First-principles data

| formula | symmetry | method | remark | magnetization M [μ_B/atom] | experiment |
|---|---|---|---|---|---|
| LaTa2B2C | I4/mmm | r2SCAN | - | 0.00 | - |
| Hf<sub>8</sub>Fe<sub>11</sub>Co<sub>4</sub>Zn | C2/m | r2SCAN | - | 1.04 | - |
| HgVO<sub>3</sub> | P-1 | r²SCAN+rVV10 | - | 0.00 | - |
| Ba<sub>4</sub>Mn<sub>2</sub>Fe<sub>2</sub>O<sub>9</sub> | P2 | r2SCAN | - | 0.00 | - |
| VMoO<sub>3</sub> | R3c | r²SCAN+U | - | 0.00 | - |
| CsFe<sub>2</sub>O<sub>4</sub> | Cm | r²SCAN+U | - | 0.00 | - |
| GeO2 | P41212 | r²SCAN+rVV10 | - | 0.00 | - |
| Mn<sub>2</sub>CrO<sub>4</sub> spinel | Fd-3m | r2SCAN | - | 0.00 | Mn2CrO4 (spinel): saturation moment per atom = 0.154 μB |
| AgHgSbSe3 | Cmc21 | r²SCAN+rVV10 | - | 0.00 | - |
| KUN<sub>2</sub> | R-3m | r2SCAN | - | 0.00 | - |
| B<sub>2</sub>NaO<sub>6</sub>Ru | P2<sub>1</sub> | r2SCAN | - | 0.00 | - |
| TbAsO4 | I41/a | PBE | 4f moments left out | 0.00 | - |
| BeGeV<sub>2</sub>O<sub>8</sub> | P-4 | r2SCAN | - | 0.00 | - |
| Ba<sub>2</sub>MnO<sub>3</sub> | C222<sub>1</sub> | r²SCANh | - | 0.00 | - |
| ZrIrH<sub>6</sub>Te | C2/m | r2SCAN | - | 0.00 | - |
| Sr<sub>2</sub>AuSb | Fm-3m | PBE | - | 0.00 | - |
| Mn<sub>3</sub>Ru<sub>3</sub>GeAs<sub>2</sub> | P-62m | r2SCAN | - | 1.47 | - |
| NaAg2SbS4 | I222 | r²SCAN+rVV10 | - | 0.00 | - |
| TaRuPt | I4mm | r2SCAN | - | 0.26 | - |
| La<sub>2</sub>Pt<sub>2</sub>Sb | C2/c | r2SCAN | - | 0.00 | - |
| La2YCl9 | P63 | r2SCAN | - | 0.00 | - |
| WTe2Cl4 | Cm | r²SCAN+D4 | - | 0.00 | - |
| LaRh4Te | P-6m2 | r2SCAN | - | 0.00 | - |
| Cs<sub>2</sub>HgI<sub>4</sub> | P2<sub>1</sub>/m | r2SCAN | - | 0.00 | - |
| Li<sub>2</sub>MnOS | I2<sub>1</sub>2<sub>1</sub>2<sub>1</sub> | r2SCAN | - | 0.00 | - |
| CsRbPt | Pnma | r2SCAN | - | 0.00 | - |
| K<sub>2</sub>CeBr<sub>6</sub> | C2/m | r²SCAN+rVV10 | - | 0.00 | - |
| YBiO<sub>2</sub>Br<sub>2</sub> | P4mm | r²SCAN+rVV10 | - | 0.00 | - |
| Cu3PS4 | P-43m | HSEsol | - | 0.00 | - |
| Sr<sub>2</sub>FeCrAsO<sub>3</sub> | P4/nmm | r2SCAN | - | 0.00 | - |
| KMgSb | P4/nmm | PBE | - | 0.00 | - |
| W<sub>2</sub>C | Pnma | r2SCAN | - | 0.00 | - |